First-principles data

| Formula | Space group | Case | Functional | Strain normal to the (0001) plane [%] |
|---|---|---|---|---|
| HfZrTiN3 | P-6m2, hexagonal | biaxially strained by -0.5% in the (0001) plane | PBE | 0.199 |
| Tl3ClBr2 | P-6m2 | -2.4% biaxial strain in the (0001) plane | PBE | 2.159 |